Computed values

At the r2SCAN+rVV10 level, TlSrCdBr$_5$ (space group C2/c, monoclinic) shows an average net Bader charge per Tl atom of 0.74 e, an average net Bader charge per Sr atom of 1.59 e, an average net Bader charge per Cd atom of 1.04 e and an average net Bader charge per Br atom of -0.67 e.